Simulation summary

With HSE06 on r2SCAN geometries, we obtain for an In atom (bonded to 5 O; 3.66 Å from the defect) at interstitial H (charge +1; as a hydroxyl; nearest metals Zn at 2.4 Å, In at 2.7 Å, In at 2.7 Å, Zn at 2.9 Å and Zn at 3.0 Å) in amorphous oxide with a metal composition of In:Ga:Zn = 2:1:3 (remark: such values missed their lab check, which had only other elements; a learned potential made the glass; the sign means little, as η is near 1) a C_Q(¹¹⁵In) of 126 MHz.
With LAK on r2SCAN geometries, we obtain for an In atom (bonded to 6 O; 3.56 Å from the defect) at interstitial H (charge -1; as H on metal; nearest metals In at 1.8 Å, Zn at 2.7 Å, In at 2.9 Å, In at 3.3 Å and Ga at 3.3 Å) in amorphous oxide with a metal composition of In:Ga:Zn = 10:1:1 (remark: such values missed their lab check, which had only other elements; a learned potential made the glass; the structure isn't a minimum in HSE06; usually not the lowest form at this charge) a C_Q(¹¹⁵In) of -231 MHz.